Computed values

compound  system  theory  remark  result
amorphous indium gallium oxide with an atomic In:Ga ratio of 2:1  Ga atom (bonded to 5 O; to 4 O without the defect; 3.54 Å from the defect) at an O vacancy with one H 2.6 Å away (charge -1; as H on metal; the missing O was bonded to 3 In and 1 Ga; the metals nearest to the vacant site are In at 1.7 Å, Ga at 2.2 Å, In at 2.2 Å, Ga at 2.5 Å and Ga at 3.5 Å)  HSE06 on r2SCAN geometries  such values missed their lab check; a learned potential made the glass; metals trap two of the electrons, and in HSE06 such forms are almost never as stable as charge +1  C_Q(⁷¹Ga) -18.2 MHz
amorphous Ga2O3  Ga atom (with a share of the trapped electrons; neighbours O at 1.89, 2.03, 2.04 and 2.10 Å; nearest metal Ga at 2.42 Å; 3.63 Å from the defect) at an O vacancy holding one H (charge -1; as H on metal; the missing O was bonded to 3 Ga; nearest metals Ga at 1.9 Å, Ga at 2.0 Å, Ga at 2.2 Å, Ga at 3.0 Å and Ga at 3.2 Å)  HSE06 on r2SCAN geometries  such values missed their lab check; a learned potential made the glass; metals trap two of the electrons  C_Q(⁷¹Ga) -37.2 MHz; quadrupolar asymmetry 0.65